{"compound": "In2O2Te", "space_group": "#139", "method": "PW91", "density of states N(E) averaged over approximately EF ± 0.2 eV [states/eV per atom]": 0.202}